Computed values

According to DFT-PBEsol, K2NaGaAs2 [Ibam, no. 72] ((001) biaxial strain, ε = -1%) has an electron effective mass of 0.12 m_e.